Computed values

ωB97M-V/SMD//B3LYP-D4 with no outer waters predicts that the aqueous [Fe(C2O4)(H2O)4] complex (octahedral, quintet, ligand bound by 2 carboxyl O; ligand, in any protonation state: oxalate) has a lowest Wiberg bond order from Fe to the ligand's carboxyl O of 0.17, a highest Wiberg bond order from Fe to the ligand's carboxyl O of 0.22, a lowest Wiberg bond order from Fe to water of 0.14 and a highest Wiberg bond order from Fe to water of 0.15.
r²SCAN+rVV10//rev-vdW-DF2 predicts that Hf(NH3)Cl2* dissociation into HfCl2* and NH3* on the Hf/N-terminated HfN(100) surface (remark: the same calculation in rev-vdW-DF2 missed its lab check; the program warned about an electronic state) has an activation barrier from the adsorbed reactant of 0.91 eV.
optB88-vdW//r²SCAN+rVV10 gives the reaction Mo-[C3H7Si]* + MoCl5 → Mo-MoCl4* + [C3H7Si]Cl at a full inhibitor layer of trichloro(propyl)silane (bound by Si(nPr)Cl3 → SiC3H7* + 3 Cl*; 2.0 per nm²) on clean (110) surface of molybdenum (1.54 nm² cell) (remark: not checked against measurements; other bonds change too) a reaction energy (from the separated reactants to the adsorbed products) of -1.66 eV and a reaction energy (from the separated reactants to the separated products) of 0.21 eV.
transition-state theory on ωB97M-V//r²SCAN+rVV10 gives the reaction O-H* + HfCp(NMe2)3 → O-Hf(C5H5)(NMe2)2* + HNMe2 (HfCp(NMe2)3 = (cyclopentadienyl)tris(dimethylamido)hafnium) at a full inhibitor layer of pivalic acid (bound by tBuCOOH + OH* → C5H9O2* + H2O; 3.3 per nm²), less one molecule per cell, on amorphous HfO2 with 6.7 OH per nm² (1.19 nm² cell, gas at 10 Pa) (remark: not checked against measurements; one patch of a glass that a learned potential made; with estimated vibrations) a log10 of the net rate per site in s⁻¹, ignoring competing reactions (150 °C) of -18.5, a log10 of the net rate per site in s⁻¹, ignoring competing reactions (250 °C) of -16.3 and a log10 of the net rate per site in s⁻¹, ignoring competing reactions (350 °C) of -14.8.
PBEsol on r²SCAN+rVV10 geometries predicts that (Zn, Sb) co-doped rutile TiO2 with 1 Zn and 2 Sb on Ti sites in 8 formula units (lowest arrangement found, stress-free, space group Imm2, the ideal rutile cell's axes a ≤ b) (remark: this method missed its lab check) has an optical permittivity along a of 5.93, an optical permittivity along b of 5.93 and an optical permittivity along c of 6.62.
DFT-HSE06 gives the (Va_O + Va_O) complex in rhombohedral LaAlO3 (in its lowest form at each charge) (remark: rough, as the host's stress is far from linear; a doubtful electronic state; not checked against measurements) a lowest principal value of the elastic dipole (positive if it expands the crystal) (charge +2, Fermi level at the valence band top) of -2.9 eV, a middle principal value of the elastic dipole (positive if it expands the crystal) (charge +2, Fermi level at the valence band top) of 0.7 eV and a highest principal value of the elastic dipole (positive if it expands the crystal) (charge +2, Fermi level at the valence band top) of 2.3 eV.
transition-state theory on ωB97M-V//r²SCAN+rVV10 predicts that the reaction [C5H13O2Si]* + Hf(NMe2)4 → NMe2* + [C5H13O2Si]Hf(NMe2)3* (Hf(NMe2)4 = tetrakis(dimethylamido)hafnium) at a full inhibitor layer of trimethoxy(propyl)silane (bound by Si(nPr)(OMe)3 + H* → SiC5H13O2* + CH4O; 2.3 per nm²) on hydroxylated monoclinic ZrO2(-111) with 4.5 bridging OH nm⁻² (1.33 nm² cell, gas at 10 Pa) (remark: not checked against measurements; from a constrained structure, not a true saddle; with estimated vibrations) has a log10 of the rate constant of the reaction from the adsorbed state in s⁻¹ (250 °C) of -28.2.
transition-state theory on r²SCAN+rVV10 gives MoCl5 adsorbed on a full inhibitor layer of butyltrihydroxysilane (bound by Si(nBu)(OH)3 + OH* → SiC4H11O3* + H2O; 3.6 per nm²), less one molecule per cell, on a-Al2O3 (7.2 OH/nm²) (1.11 nm² cell, gas at 10 Pa) (remark: not checked against measurements; one patch of a glass that a learned potential made; the reference layer relaxed to a lower form; the slab has a lower form; with estimated vibrations) a log10 of the equilibrium fractional coverage by the intact molecule, ignoring reactions (400 °C) of -3.7.
transition-state theory on r²SCAN+rVV10 predicts that one Kr atom in a-BN (sp²) (remark: not checked against measurements; the glass is a bond-switching model; uncertain by an order of magnitude or more; a real film may be far more permeable) has a log10 of the permeability in mol/(m s Pa) (dilute gas, 25 °C, median over 5 cells) of -94.3, a log10 of the permeability in mol/(m s Pa) (dilute gas, 200 °C, median over 5 cells) of -64.8 and a log10 of the permeability in mol/(m s Pa) (dilute gas, 400 °C, median over 5 cells) of -49.9.
DFT-r2SCAN predicts that an O atom (bonded to 1 Ga and 2 Zn; to 1 In, 1 Ga and 2 Zn without the defect; 2.90 Å from the defect) at an O vacancy (charge +2; the missing O was bonded to 1 Ga and 2 Zn; nearest metals Zn at 2.2 Å, Ga at 2.5 Å, Zn at 2.8 Å, Ga at 3.1 Å and Ga at 3.5 Å) in amorphous InGaZnO4 (remark: not checked against measurements; a learned potential made the glass; without the cell's charged background, about 0.2 eV higher per unit of positive charge; with the core hole its sign may differ) has an initial-state O 1s binding-energy shift (relative to its element's mean in the defect-free film) of -0.23 eV and an initial-state O 1s binding-energy shift (relative to the same atom without the defect) of -0.30 eV.
r²SCAN on r²SCAN+rVV10 geometries gives a C atom (in C8H10O2Ru; bonded to 3 C and Ru; one of 2 alike) of reacted tricarbonyl(2,3-dimethylbutadiene)ruthenium (split into C8H10O2Ru (on W) and CO (on W)) on pristine tungsten (110) substrate (coverage 0.88 per nm²) (remark: other products may be lower; a charge-transfer final state, so the main line may lie higher) a Bader charge of C (with the core hole, counting its charge) of -1.22 e and an adsorbate's gain of Bader electrons with the core hole (which overstates the charge transfer) of 0.85.
HSE06 ΔSCF on r²SCAN+rVV10 geometries predicts that a Cl atom (bonded to Ta; Cl-Ta 2.31 Å; one of 4 alike) of intact adsorbed TaCl5 on amorphous SiO2 with a surface Si-CH3 density of 4.1 nm⁻² (coverage 0.69 per nm²) (remark: its lab check passed, but had no case like this; one small patch, and a learned potential made the glass) has a core-level Cl 2p3/2 binding energy (from the vacuum level of the adsorbate-free surface, calibrated to one measured line) of 204.16 eV.
ωB97M-V//r²SCAN+rVV10 predicts that the reaction Zr* + 4 F* + 2 NH3(g) → Zr vacancy + ZrF4(NH3)2(g) at a top Zr atom (originally bonded to already come out onto the surface, 6.4 Å from its site, and has 6 F) on fluorinated m-ZrO2(-111), F areal density 18.0 × 10¹⁴ cm⁻² (in a rebuilt form of the surface, 1.33 nm² cell) (remark: not checked against measurements; the surface has many rebuilt forms, and lower ones may exist; the surface is metastable, as it has a lower form) has an overall reaction energy per atom removed of 0.63 eV.
PBEsol ΔSCF on r²SCAN+rVV10 geometries predicts that a Si atom (in SiH; bonded to H, and to 3 Co of the surface) of reacted SiH2I2 (split into SiH (on Co), H (on Co) and 2 × I (on Co)) on bare Co(0001) (coverage 1.19 per nm²) (remark: its lab check passed, but had no case like this; other products may be lower) has a core-level Si 2p3/2 binding energy (from the Fermi level, calibrated to one measured line) of 99.14 eV.
ωB97M-V//ωB97X-D3(BJ) predicts that gaseous SbHBr⁺ (cation of: bromohydridoantimony) has a ground-state spin multiplicity of 1.
DD-PBE0 predicts that self-trapped holes (a peroxide at charge +2) in amorphous In-Zn oxide (In:Zn = 1:1) (on atoms within a few Å of an O site at the top of the valence band, originally bonded to Zn at 1.90 Å, Zn at 1.92 Å, In at 2.13 Å, Fermi level at the conduction band minimum, against the perfect film) (remark: a learned potential made the glass; not checked against measurements, and a related check on crystals missed; one site in one model; includes a lasting rearrangement of the glass) has a formation energy (charge +2) of 3.05 eV.
ωB97M-V/SMD//B3LYP-D4 predicts that the aqueous cleavage of the In-O bond of In(OH)2(H2O)-OSn(OH)3 (a cluster model of an oxide of In, Ga, Zn or Sn, such as IGZO or ITO) by acid hydrolysis with H3O⁺ (3 further explicit waters, etchant at 1 mol/L, hydrolysis) (remark: this method missed its lab check; includes the metal's uptake of water; the metal may hold too few waters; forms with a further bridge, which can be much lower, were left out) has a Gibbs energy of the reactant complex relative to the separated reactants (25 °C) of -117.9 kJ/mol, a Gibbs energy of the transition state relative to the separated reactants (In-O breaks, 25 °C) of -66.0 kJ/mol and a Gibbs energy of the product complex relative to the separated reactants (25 °C) of -73.3 kJ/mol.
DFT-r2SCAN predicts that a freestanding 0.64-nm-thick (0001)-oriented thin film of Ru (space group P63/mmc, #194) (3 atomic layers, with 7.9 Cl atoms/nm² adsorbed in an ordered layer on the top face) has a density of states at the Fermi level (per atom of the conductor) of 0.767 states/(eV atom).
RPBE//rev-vdW-DF2 predicts that the reaction Ti(N(CH3)2)4* → Ti(CH3NCH2)(N(CH3)2)3* + H* on Si-terminated C54-TiSi2(111) (remark: the barrier may be too low, as DFT didn't follow the whole path; the reactant is unbound in this method, so this means little) has an activation barrier from the adsorbed reactant of 1.37 eV.
CCSD(T)//ωB97X-D3(BJ) predicts that the gas-phase dissociative electron attachment e⁻ + MoCp → Mo⁻ + Cp (remark: not checked against measurements) has a thermochemical threshold energy at 0 K of 1.66 eV.
HSE06 (relaxed in HSE06) + transition-state theory with r²SCAN prefactors predicts that an O vacancy in amorphous In2O3 (remark: a learned potential made the glass; not checked against measurements) has a standard deviation over samples of the activation energy of the defect's diffusivity (charge +2, 100 to 400 °C) of 0.25 eV.
DFT-HSE06 gives an O vacancy near the interface of monoclinic HfO2 with its (001) face on amorphous SiO2 (1.7 Å into the monoclinic HfO2 from interface 2, at a site bonded to 3 Hf) (remark: one site in one model; this method missed its lab check) an effective correlation energy U (charge 0) of 1.44 eV and an effective correlation energy U (charge -1) of -0.03 eV.
scalar-relativistic LDA predicts that a pair of neutral As and Tc atoms in vacuum (lowest electronic state found, classical scattering by the repulsive part of the potential, by centre-of-mass energy) (remark: not checked against measurements) has a momentum-transfer cross section (at 100 eV) of 4.36 Å², a momentum-transfer cross section (at 300 eV) of 2.78 Å², a momentum-transfer cross section (at 1000 eV) of 1.50 Å² and a momentum-transfer cross section (at 3000 eV) of 0.807 Å².
r²SCAN ΔSCF on HSE06 geometries predicts that a Ga atom (bonded to 3 N at 1.98 to 2.01 Å; 0.0 Å from the defect's centre; 0.6 Å into the GaN from the interface at the Ga face (0001) of GaN) at a Ga dangling bond (backed by three N) (charge 0; spin moment 1 μB; 0.6 Å into the GaN from the interface at the Ga face (0001) of GaN) in a stack of SiO2 on the polar faces of GaN (remark: atoms' shifts narrowly missed their lab check; one small model of the interface; the mean of any spin-split line) has a core-level Ga 2p binding-energy shift (relative to the same atom without the defect) of 0.09 eV.
r²SCAN+rVV10 predicts that NbCl5 adsorbed on a bare TiN(100) slab (coverage 0.86 per nm², intact) has a shortest bond from adsorbate Cl to surface Ti of 2.44 Å, a shortest bond from adsorbate Nb to surface N of 2.18 Å and a largest change in Nb-Cl bond length on adsorption of 0.211 Å.
r²SCAN+rVV10 gives a surface Ge atom (bonded to 3 Ge, and to Cl of the adsorbate; 0.5 Å below the adsorbate-free surface's top heavy atom) beside the adsorbed product of the step MoO2Cl2 → MoO2Cl* + Cl* on bare Ge(100), with buckled dimers (p(2×2)) (coverage 0.78 per nm²) (remark: the product may have lower forms) a shortest bond length Ge-Ge of 2.46 Å, a longest bond length Ge-Ge of 2.53 Å and a bond length Ge-Cl (to the adsorbate) of 2.19 Å.
ωB97X-D3(BJ) gives the product complex of the gas-phase abstraction MoI4 + H → MoI3 + HI (quartet) a Mo-I distance (bond that the reaction breaks) of 2.80 Å, a Mo-I Mayer bond order (bond that the reaction breaks) of 0.52, a H-I distance (bond that the reaction forms) of 1.62 Å and a H-I Mayer bond order (bond that the reaction forms) of 0.95.
r²SCAN+rVV10//rev-vdW-DF2 predicts that adsorbed SiF2I2 on silicon-terminated MoSi2(10-11) (hexagonal polymorph) (remark: the same calculation in rev-vdW-DF2 missed its lab check on binding energies) has a harmonic free energy of adsorption at 10 Pa (200 °C) of 0.75 eV, a harmonic free energy of adsorption at 10 Pa (300 °C) of 1.01 eV and a harmonic free energy of adsorption at 10 Pa (400 °C) of 1.27 eV.
HSE06//r²SCAN+rVV10 gives the reaction 1/2 F2(g) → F(surface) on F-adsorbed diamond(100) (θ = 7.9 F/nm², clean starting surface: 2×1, symmetric dimers) (1.01 nm² cell) (remark: r2SCAN+rVV10 missed its lab check on metals; r2SCAN+rVV10's magnetism here may be an artefact) a mean reaction energy (from zero up to this coverage) of -3.92 eV and a mean reaction energy (from 4.0 per nm² up to this coverage) of -3.91 eV.
DFT-r2SCAN gives Al interstitial in a-Y2O3 (charge +3, Fermi level at mid-gap, mean over cells' lowest sites) (remark: not checked against measurements; a learned potential made the glass; the glass settled further in some cells) a solution energy (against bulk Al) of -3.45 eV and a solution energy (against a free Al atom) of -7.04 eV.
scalar-relativistic CCSD(T) gives a pair of neutral Cl and Cd atoms in vacuum (lowest electronic state found, relative to the separate atoms) (remark: not checked against measurements) an interaction energy (1.4 Å apart) of 22.30 eV, an interaction energy (1.5 Å apart) of 14.02 eV, an interaction energy (1.6 Å apart) of 8.356 eV, an interaction energy (1.8 Å apart) of 1.973 eV, an interaction energy (2 Å apart) of -0.715 eV and an interaction energy (2.2 Å apart) of -1.639 eV.
rev-vdW-DF2 predicts that the O-covered (10.7 atoms/nm²), Al/Ni-terminated NiAl(110) surface with one C adatom added (0.94 nm² cell) (remark: the surface itself rearranges) has a shortest bond from adsorbate C to surface Ni of 1.82 Å and a shortest bond from adsorbate C to surface Al of 1.99 Å.